LiCuF4 (P2_1/c)
functional: r²SCAN
m_e*: 5.30 mₑ